Computed values

formula	space group	case	method	remark	result
Al2FeRu	Fm-3m	(110) slab, d_slab = 6.2 Å	PBEsol+DMFT	-	largest long-lived d-shell local moment in the paramagnetic state 1.955 Bohr magnetons; maximum equal-time d-shell moment 2.348 Bohr magnetons; quasiparticle mass enhancement 3.237
Ir5InGa4	P4/mmm	(110) surface, 8.5 Å film	DFT (LDA)	-	DOS near E_F (about ±0.2 eV) 0.519 states/eV per atom
CuNb8	Fmmm	-	SCAN+rVV10	-	DOS near E_F (about ±0.4 eV) 1.023 states/eV per atom
SnFrTe3	P-1	-	hybrid DFT (HSE06)	-	calculated minimum direct energy gap 1.661 eV; directionally averaged hole effective mass (harmonic mean) 1.039 m_0
CdFrCl3	Pm-3m	neutral v_Cd defect, 40-atom supercell, referenced to the pure elements	hybrid DFT (HSE06)	doubtful: it includes the strain energy of another functional's geometry	formation enthalpy 6.29 eV
Sc2TiN3	I4/mmm	B substituting for N (next to 5 Sc and 1 Ti), 1 in 15	DFT (LDA)	doubtful: it includes the strain energy of another functional's geometry	substitution energy E_sub 5.37 eV
RhIr2RuLa6	R3	-	DFT-PBEsol	-	DOS near E_F (about ±0.4 eV) 0.567 states/eV per atom
Sc3NiAl3Si2	P-62m	(10-10) surface, 22.7 Å film	DFT (LDA)	-	E_vac − E_F 3.57 eV
Cu3Ir2	R-3m	(10-11) slab, d_slab = 4.6 Å	DFT-PBEsol	-	DOS near E_F (about ±0.2 eV) 1.015 states/eV per atom
YFeSi	P4/nmm	(100) surface, 10.0 Å film	AM05	-	E_vac − E_F 3.10 eV
CuYO3	Pnma	neutral v_O defect (next to 1 Cu), supercell of 40 atoms	SOGGA	-	calculated occupied-unoccupied gap 0.000 eV
IrBaCsH6	F-43m	(110) slab, d_slab = 8.8 Å	rSCAN	-	calculated bandgap 2.75 eV
TaN	P-62m	Ag substituting for Ta (3-fold site), 16.7% Ag	hybrid DFT (HSE06)	-	DOS near E_F (about ±0.4 eV) 0.234 states/eV per atom
Sr4Pd4Au4As4BiSb3	I4mm	-	DFT (r2SCAN)	-	atomic volume 23.2 A^3/atom
VZrSe4	P2/m	As_Se defect (next to 1 V and 2 Zr), As doping level: 25%	DFT (LDA)	-	DOS near E_F (about ±0.4 eV) 0.577 states/eV per atom; M_tot per cell 0.000 Bohr magnetons; maximum atom-resolved spin moment 0.000 Bohr magnetons
Ag4CoSc5	P4/mmm	(110) slab, d_slab = 4.6 Å	r2SCAN+rVV10	doubtful	magnetic moment 0.05 Bohr magnetons per atom
In4CuPd	P4/mmm	-	PET-OMat-S (machine-learned potential)	-	bulk modulus B_0 62 GPa
CuNa5N2	I4/mmm	-	hybrid DFT (HSE06)	doubtful: it includes the strain energy of another functional's geometry	E_f 0.19 eV atom⁻¹
GeS2	P4_2/nmc	Se_S defect, 1-in-16 replacement	optPBE-vdW	-	substitution energy E_sub 0.36 eV
GaZn3Pt4	C2/m	-	GAM	-	DOS near E_F (about ±0.4 eV) 0.227 states/eV per atom
Bi2SnCd	I-42d	-	DFT-PBEsol	-	DOS near E_F (about ±0.4 eV) 0.167 states/eV per atom
Pd2Mg4Ca	P4_2/mnm	(001) slab, d_slab = 8.8 Å	DFT (r2SCAN)	-	E_vac − E_F 3.67 eV
Zn2GePbAs4	Fmm2	-	DFT (r2SCAN)	-	atomic volume 24.5 A^3/atom
Ni8Ta	I4/mmm	Co_Ni defect (next to 11 Ni and 1 Ta), 1-in-24 replacement	DFT-PBEsol	-	DOS near E_F (about ±0.4 eV) 1.215 states/eV per atom; spin polarisation of the electronic states near the Fermi level -23.79 %; M_tot per cell 5.192 Bohr magnetons; maximum atom-resolved spin moment 1.403 Bohr magnetons